Computed values

BaLiP in P213 by HSE06 -> computed band gap 2.3 eV
AcF7PbSn in R3m by r2SCAN+rVV10 -> computed band gap 4.1 eV